Simulation summary

AuIrF8 [No. 12] by DFT-PBE -> maximum magnetic moment on an individual atom 0.81 μ_B, saturation magnetization 0.00 T, FM stabilisation energy against the most favourable competing order -5 meV per magnetic atom
NaCuSe(001) surface [No. 129] by DFT-PBE -> surface energy γ 0.19 J m-2
MgHgS2 [No. 122] by DFT-r2SCAN -> mean atomic volume 24.2 Å^3/atom
WCl3 [R-3], element: W by PBEsol+U+V (U and V by linear response) -> largest atomic magnetic moment from PBEsol+U+V 1.85 μ_B